Computed values

With PBEsol, we obtain for Np$_2$Ni$_2$In (space group P4/mbm) (remark: not the ground state) a volume of 18.4 Å³/atom.